Calculated properties

formula; space group; case; functional; remark; result
Ga₅Al₇ (100); C2/m; thickness t = 19.7 Å; vdW-DF-cx; doubtful; near-Fermi-level density of states (DOS, window half-width ≈ 0.2 eV) 0.384 states/eV per atom
MnPd₁₀ (100); C2/m; thickness t = 13.4 Å; r2SCAN+rVV10; -; "near-Fermi-level density of states (DOS, window half-width ≈ 0.2 eV) 1.062 states/eV per atom; spin polarization ratio near the Fermi energy -34.44 %; max. atomic spin moment ms 4.237 Bohr magnetons"
TiAl₅ (100); Cmmm; thickness t = 7.9 Å; PBEsol; -; near-Fermi-level density of states (DOS, window half-width ≈ 0.2 eV) 0.684 states/eV per atom
AuAg₄Sn; Amm2; -; r2SCAN; -; near-Fermi-level density of states (DOS, window half-width ≈ 0.2 eV) 0.237 states/eV per atom
FeCoSi (101̄0); P6̄2m; thickness t = 20.3 Å; HISS; -; "near-Fermi-level density of states (DOS, window half-width ≈ 0.2 eV) 0.159 states/eV per atom; spin polarization ratio near the Fermi energy 51.53 %; max. atomic spin moment ms 3.098 Bohr magnetons"
ScPtPdZn (100); I4̄m2; thickness t = 4.1 Å; PBEsol; -; near-Fermi-level density of states (DOS, window half-width ≈ 0.2 eV) 0.465 states/eV per atom
ZrGa₂Al₃ (001); C2/c; thickness t = 11.7 Å; r2SCAN; -; near-Fermi-level density of states (DOS, window half-width ≈ 0.2 eV) 0.308 states/eV per atom
YAu₃; Pmmn; -; r2SCAN; -; near-Fermi-level density of states (DOS, window half-width ≈ 0.2 eV) 0.321 states/eV per atom
Hf4SiP; P4/mcc; (101) surface, 10.1 Å film; BLYP; -; near-Fermi-level density of states (DOS, window half-width ≈ 0.2 eV) 0.613 states/eV per atom
RhCoZnSn; F4̄3m; -; HISS; -; "near-Fermi-level density of states (DOS, window half-width ≈ 0.2 eV) 0.276 states/eV per atom; spin polarization ratio near the Fermi energy -2.12 %; max. atomic spin moment ms 1.787 Bohr magnetons"
Ta₂NbSi₂ (100); P4/mbm; thickness t = 6.7 Å; LDA; -; near-Fermi-level density of states (DOS, window half-width ≈ 0.2 eV) 0.944 states/eV per atom
Ti₂WB₂; P4/mbm; -; r2SCAN+D3(BJ)-ATM; -; near-Fermi-level density of states (DOS, window half-width ≈ 0.2 eV) 0.428 states/eV per atom